Computed values

We ran r2SCAN meta-GGA on NaAgOsCl6 (space group P-31c, no. 163) and found that its Vzz(Os) is 35.8 ×10²¹ V/m², its EFG asymmetry parameter η at the Os site is 0.12, its magnitude of e²qQ/h at the Os site is 745 MHz, its highest pure quadrupole resonance frequency of osmium is 373 MHz and its EFG asymmetry parameter η at the Cl site is 0.24.
We ran r2SCAN with spin–orbit coupling on W4FeIr5 (space group P4/mmm, no. 123) and found that its orbital magnetic moment of iron with spins along c is 0.081 μ_B.
We ran r2SCAN meta-GGA on Ag2BeSiS4 (space group I-4) and found that its root-mean-square displacement of Ag along one axis at 0 K is 0.053 Å, its root-mean-square displacement of Be along one axis at 0 K is 0.070 Å, its root-mean-square displacement of Si along one axis at 0 K is 0.048 Å and its root-mean-square displacement of S along one axis at 0 K is 0.051 Å.
We ran r2SCAN+rVV10 on TmAu (110) on GaAsO4 (01-12) and found that its interface dipole Δ is -1.23 eV.